First-principles data

When Ga2AsBr [R3m] (+1% biaxial strain in the (0001) plane, other dimensions held) is calculated with rev-vdW-DF2, the avg. NN distance r$_{NN}$ is 2.575 angstrom, the minimum distance from Br to its nearest neighbors is 2.766 angstrom and the largest Br–ligand distance in the first coordination shell is 2.766 angstrom.

We ran PBE on orthorhombic Mg1 O7 Zn6 [Imm2] ((001) biaxial strain, ε$_{∥}$ = +3%, ε$_{⊥}$ = 0) and found that its avg. NN distance r$_{NN}$ is 2.038 angstrom, its minimum distance from Mg to its nearest neighbors is 2.023 angstrom and its largest Mg–ligand distance in the first coordination shell is 2.033 angstrom.

We ran PBE+D3(BJ) on trigonal Hf1 S6 V1 Zr1 [P3m1] (cell parameters taken from HfZrVSe$_{6}$) and found that its avg. NN distance r$_{NN}$ is 2.517 angstrom and its mean distance d$_{avg}$ of the 3 nearest atoms from the S site is 2.517 angstrom.

We ran PBE on CuCo3 [P-6m2] (+1.12% shear strain between [1-100] and [0001]) and found that its avg. NN distance r$_{NN}$ is 2.463 angstrom, its minimum distance from Cu to its nearest neighbors is 2.499 angstrom and its largest Cu–ligand distance in the first coordination shell is 2.590 angstrom.

We ran PBEsol on rhombohedral Pb1 Sb2 Si1 [R3m] (cell parameters taken from PbSiBi$_{2}$) and found that its avg. NN distance r$_{NN}$ is 2.765 angstrom and its mean distance d$_{avg}$ of the 4 nearest atoms from the Sb site is 2.884 angstrom.

We ran PBEsol on vacancy-ordered double perovskite PtCs2Cl6 (ε_biax = +1.5% in the (001) plane, all other strains zero) and found that its avg. NN distance r$_{NN}$ is 2.616 angstrom, its minimum distance from Cl to its nearest neighbors is 2.323 angstrom and its largest Cl–ligand distance in the first coordination shell is 2.323 angstrom.

When trigonal ordered In$_{0.5}$Al$_{0.5}$N [P3m1] (+3% axial strain along [0001] at fixed cross-section) is calculated with PBEsol, the avg. NN distance r$_{NN}$ is 2.002 angstrom, the minimum distance from Al to its nearest neighbors is 1.900 angstrom and the largest Al–ligand distance in the first coordination shell is 2.003 angstrom.

When orthorhombic Co1 Cr1 O4 [Pnma] is calculated with PBEsol, the avg. NN distance r$_{NN}$ is 1.706 angstrom.